SiHF3_ad → SiF3_ad + H_ad on TiSi2(021) (C49 phase, Si termination, axes b > c > a)
functional: optB88-vdW//rev-vdW-DF2
remark: not checked against measurements
ΔE_r (each adsorbed species calculated separately): -0.70 eV

C2H5* → CH3* + CH2* on Rh(111)
functional: r2SCAN+rVV10//rev-vdW-DF2
remark: not checked against measurements; the slab's lower magnetic state isn't used
ΔE_r (each adsorbed species calculated separately): -0.12 eV

scission of surface-bound CH3C(C)CHCC into surface-bound CH3C(C)CHC and a carbon adatom on Ru(0001)
functional: rev-vdW-DF2
remark: not checked against measurements
ΔE_r (each adsorbed species calculated separately): -0.62 eV

CH3CHCH(ads) → CH3CCH(ads) + H(ads) on Ni-terminated δ-Ni2Si(100) (axes b < a < c)
functional: RPBE//rev-vdW-DF2
remark: not checked against measurements
ΔE_r (each adsorbed species calculated separately): 0.55 eV

dissociation of SiClN(CH3)2* into SiN(CH3)2* and Cl* on the Si-terminated TiSi(210) surface (lattice parameters b < c < a)
functional: r2SCAN+rVV10//rev-vdW-DF2
remark: not checked against measurements
ΔE_r (each adsorbed species calculated separately): 0.05 eV

the reaction TaCl5* + SiCl3* → TaCl4* + SiCl4* on Si-terminated TaSi2(10-12)
functional: RPBE//rev-vdW-DF2
remark: this method puts whole depositions too far uphill
ΔE_r (each adsorbed species calculated separately): 0.14 eV

GaAs(110) surface without adsorbates, reaction Si (adatom) + Ga (top layer) → Si (top layer) + Ga (adatom) (an adatom's exchange into the top layer), 1.35 nm² simulation cell
functional: HSE06-D3(BJ)//r2SCAN+rVV10
remark: not checked against measurements
reaction energy, E(products) − E(reactants): -0.85 eV
energy of reaction to the product, lowest-energy site found: -0.82 eV

organosilica glass (SiCOH) with equimolar CH3 and Si (model composition Si22C22O33H66), reaction Si-O + HF → Si-F + H-O of one molecule with one Si-O bond, attack on Si bonded to 3 O and 1 C, cleaving one typical 1.63 Å bond to O that bridges 2 Si at 133°
functional: r2SCAN+rVV10
remark: this method missed its lab check on reaction energies; the glass is a bond-switching model
Δ_rE relative to the infinitely separated molecule and glass, negative if exoergic: -0.40 eV

reaction CNH* → NH* + C* on Si-terminated ZrSi2(021) (axes c < a < b)
functional: rev-vdW-DF2
remark: not checked against measurements
ΔE_r (each adsorbed species calculated separately): -1.45 eV

bare TiN(100), reaction HfCp(OMe)3 → Hf(C5H5)(OMe)2* + OMe* (HfCp(OMe)3 = (cyclopentadienyl)trimethoxohafnium), 1.16 nm² cell
functional: r2SCAN+rVV10
remark: not checked against measurements
E(adsorbed products) − E(separated reactants): -2.68 eV

reaction TiH(N(CH3)2)2Cl* → Ti(N(CH3)2)2Cl* + H* on Al-terminated γ-TiAl(110)
functional: optB88-vdW//rev-vdW-DF2
remark: this method puts whole depositions too far uphill
ΔE_r (each adsorbed species calculated separately): -0.07 eV

non-crystalline TiO2 with 4.1 surface OH groups per square nanometer, reaction [C4H9O3P]H* + MoCl5 → [C4H9O3P]MoCl4* + HCl at a full inhibitor layer of butylphosphonic acid (bound by BuPO3H2 + OH* → PC4H10O3* + H2O; 3.4 per nm²), less one molecule per cell,, 1.46 nm² periodic slab model
functional: r2SCAN+rVV10
remark: not checked against measurements; one patch of a glass that a learned potential made; the reference layer relaxed to a lower form
reaction energy including product desorption, relative to the separated reactants: -0.27 eV

W(110) with its terrace covered by 3.5 Cl per nm², etch step *WO2 + *Cl → WO2Cl(g) (the W is an adatom, and takes Cl from the terrace), in-plane supercell area: 1.13 nm2
functional: rev-vdW-DF2//r2SCAN+rVV10
remark: not checked against measurements; the open-shell product is less sure
reaction energy to the separated products: 5.77 eV
reaction energy of the product desorption step: 5.29 eV

loss of one Br atom from adsorbed HfBr3 to the Hf/N-terminated HfN(100) surface, leaving HfBr2* and Br*
functional: r2SCAN+rVV10//rev-vdW-DF2
remark: this method puts whole depositions too far uphill; the program warned about an electronic state
ΔE_r (each adsorbed species calculated separately): -0.13 eV

Al(CH3)3F* + IrF5* -> Al(CH3)2F* + Ir(CH3)F5* on Al/Ir-terminated IrAl (110)
functional: rev-vdW-DF2
remark: this method puts whole depositions too far uphill
ΔE_r (each adsorbed species calculated separately): 0.76 eV

CH3C(CH)CH* → CH2C(CH)CH* + H* on the Si-terminated (10-11) surface of hexagonal MoSi2
functional: r2SCAN+rVV10//rev-vdW-DF2
remark: not checked against measurements
ΔE_r (each adsorbed species calculated separately): 0.19 eV

Pt(111) with its terrace covered by 3.7 Cl per nm², etch step *PtCl + *Cl → PtCl2(g) (the Pt is an adatom, and takes Cl from the terrace), in-plane supercell area: 1.07 nm2
functional: RPBE//r2SCAN+rVV10
remark: not checked against measurements; its electronic state is in doubt; the open-shell product is less sure
reaction energy to the separated products: 1.31 eV
reaction energy of the product desorption step: 1.40 eV
product desorption energy from the most stable adsorption geometry found: 1.78 eV

reaction Mo((CH3)3CNH)((CH3)3CN)(NH3)* → Mo((CH3)3CN)(NH3)* + (CH3)3CNH* on Mo/N-terminated β-Mo2N(001)
functional: RPBE//rev-vdW-DF2
remark: this method puts whole depositions too far uphill; the program warned about an electronic state
ΔE_r (each adsorbed species calculated separately): 0.87 eV

the reaction SiH2I* → SiHI* + H* on Si-terminated tetragonal WSi2(112)
functional: optB88-vdW//rev-vdW-DF2
remark: not checked against measurements
ΔE_r (each adsorbed species calculated separately): -0.37 eV

SiH(CH3)3* → SiH(CH3)2* + CH3* on Mo(110)
functional: RPBE//rev-vdW-DF2
remark: not checked against measurements
ΔE_r (each adsorbed species calculated separately): -1.32 eV

non-crystalline SiO2 with 4.1 surface OH groups per square nanometer, reaction OH* + CF3C2H4SH → C3H4F3S* + H2O, 1.45 nm² periodic slab model
functional: ωB97M-V//r2SCAN+rVV10
remark: not checked against measurements; one patch of a glass that a learned potential made; the slab has a lower form
E(adsorbed products) − E(separated reactants): 0.12 eV
reaction energy including product desorption, relative to the separated reactants: 0.30 eV
byproduct desorption energy, E_des: 0.18 eV

C–C scission step star-C4* → CCC* + C* on the Al-terminated (110) facet of Al3Ti, star-C4: three bare carbon atoms around a fourth
functional: RPBE//rev-vdW-DF2
remark: not checked against measurements
ΔE_r (each adsorbed species calculated separately): -1.16 eV

Si(100)-(2×1), with one H on each dimer atom, reaction PCl3 → PCl2* + Cl*, 1.18 nm² cell
functional: r2SCAN+rVV10
remark: not checked against measurements
reaction energy to the adsorbed products relative to the separated reactants (annealed surface): -0.92 eV

AlH(CH3)2Cl(a) → Al(CH3)2Cl(a) + H(a) on the Al-terminated (001) face of θ-CuAl2
functional: RPBE//rev-vdW-DF2
remark: this method puts whole depositions too far uphill; an adsorbate has partly split
ΔE_r (each adsorbed species calculated separately): 0.14 eV

reaction Co(Me-amd)2* → Co(CH3NC(CH3)NCH2)(Me-amd)* + H* on Co(0001), Me-amd: N,N'-dimethylacetamidinate
functional: RPBE//rev-vdW-DF2
remark: this method puts whole depositions too far uphill
ΔE_r (each adsorbed species calculated separately): 0.32 eV

SiH3F* → SiH2F* + H* on the Si-terminated Mo5Si3(110) surface
functional: optB88-vdW//rev-vdW-DF2
remark: not checked against measurements
ΔE_r (each adsorbed species calculated separately): -0.74 eV

surface reaction CHNH2* → CHNH* + H* on the Si-terminated MnP-type RhSi(011) surface (axes b < a < c)
functional: r2SCAN+rVV10//rev-vdW-DF2
remark: not checked against measurements
ΔE_r (each adsorbed species calculated separately): -0.21 eV

the reaction Ir(Cp)* → Ir* + (Cp)* on Ir(111)
functional: RPBE//rev-vdW-DF2
remark: this method puts whole depositions too far uphill
ΔE_r (each adsorbed species calculated separately): 1.27 eV

dissociation of adsorbed HCHO into adsorbed HCO and H on Ni(111)
functional: r2SCAN+rVV10//rev-vdW-DF2
remark: not checked against measurements
ΔE_r (each adsorbed species calculated separately): -0.24 eV

the reaction BHCl2* → BCl2* + H* on Cu(111)
functional: RPBE//rev-vdW-DF2
remark: not checked against measurements
ΔE_r (each adsorbed species calculated separately): 0.19 eV

bond scission of adsorbed CHC(C)CHCHC that gives CHCHC* and CHCC* on the Si-terminated (111) surface of NiSi2
functional: optB88-vdW//rev-vdW-DF2
remark: not checked against measurements; the surface itself rearranges
ΔE_r (each adsorbed species calculated separately): 0.53 eV

Al(CH2CHCH2)_ads → Al_ads + CH2CHCH2_ads on Al/Co-terminated CoAl(110)
functional: optB88-vdW//rev-vdW-DF2
remark: this method puts whole depositions too far uphill
ΔE_r (each adsorbed species calculated separately): 0.12 eV